Simulation summary

Task: estimate the r2SCAN ΔSCF on r2SCAN+rVV10 geometries result for a surface Mo atom (bonded to 10 Mo, and to S of the adsorbate; level with the adsorbate-free surface's top heavy atom) beside intact adsorbed SO2 on bare Mo(110) surface (coverage 0.89 per nm²) (remark: at best metastable, as a reacted form is lower).
Answer: Mo 3d5/2 core-level binding energy relative to E_F (calibrated against one experimental peak) 227.48 eV, binding energy offset of the molybdenum 3d5/2 photoemission peak from the substrate's own peak -0.42 eV, initial-state term of ΔE_B(Mo 3d5/2) relative to the substrate line -0.33 eV and final-state component of the Mo 3d5/2 CLS (referenced to the substrate line) -0.09 eV